At the DFT-r2SCAN level, the V_SiH_2 complex near the SiO₂/Si₀.₇₅Ge₀.₂₅(001) interface with the Si₀.₇₅Ge₀.₂₅ strained to Si (0.9 Å into the Si0.75Ge0.25 from interface 1) (remark: one site in one model; the defect moves or rebonds away from this site; includes a wider rearrangement of the stack; not checked against measurements) shows a binding energy (positive if bound) relative to 2 separate atoms of interstitial H 8.3 Å into the Si0.75Ge0.25 (Fermi level at the VBM of Si0.75Ge0.25) of 3.54 eV, a binding energy (positive if bound) relative to 2 separate atoms of interstitial H 8.3 Å into the Si0.75Ge0.25 (Fermi level at mid-gap of Si0.75Ge0.25) of 3.96 eV and a binding energy (positive if bound) relative to 2 separate atoms of interstitial H 8.3 Å into the Si0.75Ge0.25 (Fermi level at the CBM of Si0.75Ge0.25) of 3.27 eV.